Computed values

When a neutral Al-on-Cu antisite in Al₂Cu₂AgPt₃ [Pmmm] (32-atom cell) is calculated with DFT (r2SCAN), the DOS within ~0.4 eV of EF is 0.265 states/eV per atom.